First-principles data

crystal & symmetry & system & method & remark & isotropic ²⁹Si hyperfine coupling a [MHz] & axial ²⁹Si hyperfine coupling b (A∥ = a + 2b) [MHz] \\
\hline
β-Si3N4 & - & magnesium-on-silicon substitution next to interstitial hydrogen, charge 0, spin 1/2, about Cs symmetry, nucleus: Si with 4 N at 1.73 to 1.74 Å, 3.33 Å from the atom with the most spin, mean of 2 alike & r2SCAN on HSE06 geometries & the isotropic part lacks core polarization & 4.49 & -0.59 \\
4H-SiC & - & vacant silicon site next to interstitial fluorine, 4H polytype, charge -2, spin 1/2, on the quasi-cubic site of Si, about Cs symmetry, nucleus: Si with 4 C at 1.86 to 1.89 Å, 4.55 Å from the atom with the most spin, mean of 2 alike & HSE06 hybrid DFT & rough, as it's sensitive to the k-mesh; the isotropic part lacks core polarization & -2.31 & -1.68 \\
diamond cubic Si & Fd-3m, cubic & interstitial carbon next to interstitial carbon, charge -1, spin 1/2, about Cs symmetry, nucleus: Si with 4 Si at 2.31 to 2.36 Å, 3.35 Å from the atom with the most spin, mean of 2 alike & HSE06 hybrid DFT & the isotropic part lacks core polarization & -52.3 & -4.30 \\
alpha-quartz SiO2 & - & nitrogen-on-oxygen substitution, charge +1, spin 1, about C1 symmetry, nucleus: Si with 3 O at 1.58 to 1.59 Å and 1 N at 1.80 Å, 1.8 Å from the atom with the most spin & PBEsol on HSE06 geometries & HSE06, which gave the structure, may spread the hole too far; the isotropic part lacks core polarization & 21.3 & -0.70 \\
sinoite (Si2N2O) & - & carbon-on-nitrogen substitution next to interstitial hydrogen, charge -1, spin 1/2, about C1 symmetry, nucleus: Si with 1 O at 1.64 Å, 3 N at 1.74 to 1.84 Å and 1 H at 1.80 Å, 1.8 Å from the atom with the most spin & HSE06 hybrid DFT & this charge is never the stable one; the isotropic part lacks core polarization & -66.7 & -13.2 \\